Simulation summary

B1 C6 (R-3m) by r2SCAN meta-GGA => density 3.33 g/cm³, energy above competing phases 246 meV/atom, cohesive energy 7.19 eV/atom, states at Fermi level 0.11 per eV per atom